First-principles data

According to r2SCAN, Zn4TiGe2SiN8 [P1] has a volume of 11 Å³ per atom.